With PBEsol, we obtain for Ca3LaPt8 (Cm) an electronic DOS in a window of about ±0.4 eV centered on the Fermi energy of 0.594 states/eV per atom.
Calculations on Mg$_{2}$Cd$_{3}$AgCu$_{2}$ (C222, #21) with SevenNet-l3i5 (machine-learned potential) yield an enthalpy of formation of -0.05 eV/atom.
Calculations on Ti$_{6}$CSb (R$\bar{3}$, #148) with MS-B86bl yield an electronic DOS in a window of about ±0.4 eV centered on the Fermi energy of 0.754 states/eV per atom.
Calculations on Zr$_{4}$AgZn (P4/mmm, #123) with PBEsol yield an electronic DOS in a window of about ±0.2 eV centered on the Fermi energy of 0.829 states/eV per atom, a G$_{H}$ of 39.52 GPa, a Young's modulus E in the Hill approximation of 105.9 GPa, an elastic tensor component C$_{11}$ of 158.5 GPa, an elastic tensor component C$_{12}$ of 68.18 GPa and an elastic tensor component C$_{13}$ of 102.6 GPa.
Calculations on In$_{6}$PAs$_{4}$Sb (P3m1, #156) with HSE06 yield a computed gap between the highest occupied and lowest unoccupied levels of 0.129 eV.
With r2SCAN, we obtain for the (10-10) surface of Y3PdZn3Ge2 (P-62m) (11.8 Å film) an electronic DOS in a window of about ±0.2 eV centered on the Fermi energy of 0.441 states/eV per atom.
Calculations on $\mathrm{V_{O}}^{0}$ in Ba$_{2}$ScBiO$_{6}$ (R$\bar{3}$, #148) (30-atom supercell, referenced to the pure elements) with r2SCAN (remark: doubtful: it includes the strain energy of another functional's geometry) yield an E$_{f}$ of 2.50 eV.
Calculations on $\mathrm{V_{Pt}}^{0}$ (4-fold site) in Ba$_{2}$Pt$_{3}$PdGe$_{4}$ (P$\bar{4}$m2, #115) (30-atom supercell, referenced to the pure elements) with revTPSS (remark: doubtful: it includes the strain energy of another functional's geometry) yield an E$_{f}$ of 1.62 eV.
With EAM (force field), we obtain for NiAgCu3 (R3m) an elastic tensor component C$_{44}$ of 26.41 GPa, a Poisson's ratio (Voigt–Reuss–Hill average) of 0.389, a longitudinal sound velocity v$_{l}$ (polycrystalline) of 4.141 km s⁻¹, a transverse sound velocity v$_{t}$ of the polycrystalline aggregate of 1.767 km s⁻¹ and a Debye temperature Θ$_{D}$ from the average sound velocity of 252.5 K.
Calculations on Hf2IrRhAs2 (P-4m2) with LAK yield a V/N of 19.1 Å³ per atom.
With rVV10, we obtain for $\mathrm{V_{Te}}^{0}$ in ZrPtS$_{3}$Te (P3m1, #156) (24-atom supercell, referenced to the pure elements) an E$_{f}$ of 1.54 eV.
Calculations on $\mathrm{Ba_{i}}^{0}$ in BaIrZnIn (R3m, #160) (cell size N$_{atoms}$ = 32) with r2SCAN+rVV10 yield an electronic DOS in a window of about ±0.4 eV centered on the Fermi energy of 0.562 states/eV per atom.
With LDA, we obtain for Li$_{2}$In$_{4}$Bi$_{2}$Se$_{3}$S (C2, #5) (remark: doubtful: it includes the strain energy of another functional's geometry) an excess enthalpy over a mechanical mixture of I$\bar{4}$m2 LiIn$_{2}$BiSe$_{2}$ and I$\bar{4}$m2 LiIn$_{2}$BiS$_{2}$ of 0.065 meV atom⁻¹.
With r2SCAN+D3(BJ)-ATM, we obtain for ordered Rb$_{0.5}$K$_{0.5}$C (Pnma, #62) a hole eff. mass (directional harmonic avg.) of 2.294 m_e.
Calculations on the MgHg$_{4}$SeTe$_{4}$ (010) surface (Imm2, #44) (9.1 Å thick layer) with r2SCAN (remark: doubtful: the cells may differ in a second way, such as a distortion that only some of them made, so their differences needn't come from the stated change) yield an E$_{vac}$ − E$_{VBM}$ of 5.29 eV.
Calculations on the Y$_{2}$RhSn (100) surface (P2$_{1}$/m, #11) (5.8 Å thick layer) with r2SCAN+D3(BJ) yield an electronic DOS in a window of about ±0.2 eV centered on the Fermi energy of 0.779 states/eV per atom.
Calculations on CsRbCdNiF6 (F-43m) with PBEsol (remark: not the ground state) yield a conduction-band effective mass of 1.33 m_e.
With HSE06, we obtain for a neutral H interstitial in Na4TiO4 (P-1) (36-atom cell) a computed width of the largest electronic gap close to E$_{F}$ of 4.381 eV and a computed gap between the highest occupied and lowest unoccupied levels of 0.000 eV.
With BLYP, we obtain for SrBi$_{2}$TiO$_{6}$ (R3, #146) (remark: doubtful: it includes the strain energy of another functional's geometry) an enthalpy of formation of -2.17 eV/atom.
With r2SCAN, we obtain for $\mathrm{Au_{Zn}}$ in indium gallium zinc oxide (InGaZnO$_{4}$) (R3m, #160) (1 in every 4 substituted) a cell parameter a of 3.354 angstrom, a cell length c of 25.73 angstrom, an average nearest-neighbor distance at the 4-coordinate dopant site of 2.221 angstrom and a change in average atomic volume of 2.491 %.
With r2SCAN, we obtain for Ti2I5Br (Amm2) (remark: doubtful: it includes the strain energy of another functional's geometry) an enthalpy of formation of -1.20 eV/atom.
Calculations on La$_{2}$BiSbO$_{4}$Te$_{2}$ (Amm2, #38) with MACE-MPA-0 (machine-learned potential) yield a V/N of 21.0 Å³ per atom.
With r2SCAN+D3(BJ)-ATM, we obtain for the ScAsSe (001) surface (Pnma, #62) (9.0 Å thick layer) an electron affinity of 4.51 eV.
With r2SCAN, we obtain for $\mathrm{Mo_{Si}}$ in monoclinic Cu$_{2}$SiS$_{3}$ (1 in every 6 substituted) a cell parameter a of 6.324 angstrom, a b of 11.11 angstrom, a cell length c of 6.351 angstrom, an average nearest-neighbor distance at the 4-coordinate dopant site of 2.313 angstrom and a change in average atomic volume of 1.168 %.
Calculations on the Sr$_{3}$Cu$_{2}$Ge$_{3}$ (001) surface (Cmcm, #63) (7.9 Å thick layer) with PET-OMat-S (machine-learned potential) yield a surface energy γ of 0.82 J/m2.
Calculations on a two-dimensional (2D) nanosheet of CuC$_{4}$N$_{2}$H$_{4}$Cl$_{2}$ (C2/m, #12) (1-layer) with BEEF-vdW yield a magnetic moment per atom of 0.08 μB per atom.
With BEEF-vdW, we obtain for the Sc$_{6}$Ge$_{2}$PTe$_{3}$ (010) surface (C2/m, #12) (5.9 Å thick layer) an electronic DOS in a window of about ±0.2 eV centered on the Fermi energy of 0.903 states/eV per atom.
Calculations on Cu$_{3}$AsSe$_{4}$ (Pmn2$_{1}$, #31) with r2SCAN yield a V/N of 21.3 Å³ per atom.
Calculations on niobium tin carbide (Nb$_{2}$SnC) (Cmcm, #63) with r2SCAN yield a V/N of 15.9 Å³ per atom.
Calculations on YAlNb2O8 (C2) with r2SCAN (remark: doubtful) yield a hole eff. mass (directional harmonic avg.) of 2.566 m_e.
With PBEsol, we obtain for the Fe$_{2}$Co$_{3}$Ni$_{2}$ (100) surface (C2/m, #12) (11.5 Å thick layer) an electronic DOS in a window of about ±0.2 eV centered on the Fermi energy of 0.956 states/eV per atom, a spin polarization ratio near the Fermi energy of -65.34 % and a largest local magnetic moment (spin contribution) of 2.969 Bohr magnetons.
With HSE12s, we obtain for the (100) surface of Ta4Ga2N (Pbam) (3.6 Å film) a workfunction of 4.18 eV.